DFT results

Crystal & Space group & Theory & Result & lab value \\
\hline
hcp Os & - & r²SCAN & total e–ph coupling constant 0.44; percentage of the electron-phonon coupling constant λ from the three lowest branches 57 %; critical temperature for superconductivity 0.70 K; superconducting Tc from anisotropic theory 0.76 K; superconducting transition temperature from the McMillan formula 0.77 K; Allen–Dynes T$_c$ 0.78 K & electron–phonon coupling constant = 0.39 (empirical, from tunnelling, Tc and specific heat), superconducting temperature = 0.65 K (hexagonal) \\
Fe8Pt & I4/mmm & GGA-PBEsol & λ$_{ep}$ (minority spin) 0.49; λ$_{tr}$ (minority spin) 0.45 & - \\